Simulation summary

formula  symmetry  case  functional  remark  result
Sn4CuFe6  R-3m, no. 166  at a pressure of 10 GPa  DFT (PBEsol)  -  net magnetic moment 1.1 μB per atom
TiSiO4  F-43m, no. 216  -  DFT (PBE)  doubtful  hole mass (harmonic mean over directions) 1.669 m_e
B2AlSb3  P3m1, no. 156  -  DFT (PBEsol)  -  density 5.419 g/cm³; mean distance to the nearest neighbour 2.354 Å; lattice constant a 3.855 Å; lattice constant c 19.71 Å; mean distance from the Sb site to its first shell of neighbours 2.370 Å
AlGaAsSb  R3m, no. 160  -  PBE+D3(BJ)  without LO-TO splitting  highest zone-center phonon frequency 326 cm⁻¹
HgCdSe2  R3m, no. 160  (0001)-plane biaxial strain: -1%  DFT (r2SCAN)  -  strain normal to the (0001) plane 0.921 %
SrScSn2Si2  Amm2  -  DFT (PBE)  -  density of states within about 0.2 eV of the Fermi level 0.431 states/eV per atom
Cu3Co3V2  C2/m, no. 12  uniaxial strain ε = -1.5% along [001]  DFT (PBEsol)  doubtful  mean transverse strain 0.572 %
Ge2N2O  Cc  +1% uniaxial strain along [010]  optB86b-vdW  -  hole mass (harmonic mean over directions) 1.868 m_e
CuAl  P-6m2, no. 187  in the TiCu lattice  DFT (LDA)  -  mean distance to the nearest neighbour 2.606 Å; mean distance from the Al site to its 12 nearest neighbours 2.653 Å
FeHfSe  F-43m, no. 216  uniaxial strain ε = +1.2% along [111]  DFT (PBEsol)  -  volume 16 Å³ per atom
Sn2Si4CGe5  P3m1, no. 156  -  DFT (PBE)  -  density of states within about 0.4 eV of the Fermi level 0.135 states/eV per atom
SnO  Pmn21, no. 31  uniaxial strain ε = +1% along [001]  PBE+D3(BJ)  doubtful  lattice constant c 3.951 Å